First-principles data

Q: What does rev-vdW-DF2 give for the neutral titanium vacancy (13-fold site) in Ti<sub>5</sub>Mo [P-1] (36-atom cell, Mo-rich) (remark: doubtful: it includes the strain energy of another functional's geometry)?
A: The formation energy is 2.49 eV.